Calculated properties

bare Si0.5Ge0.5(100), with buckled dimers (p(2×2)) versus amorphous SiO2 with 4.1 OH per nm², initial uptake of Si3H8 with no inhibitor, precursor partial pressure 10 Pa
functional: transition-state theory on r2SCAN+rVV10 (no better than guessing on published processes)
remark: this method missed its lab check on sticking probabilities; first steps on ideal surfaces, not a film's selectivity; one patch of a glass that a learned potential made; the slab has a lower form; this approach missed its lab check on selectivity
log10 of the uptake rate on bare SiGe over that on SiO2 (400 °C): 10.8
log10 of the uptake rate on bare SiGe over that on SiO2 (500 °C): 8.8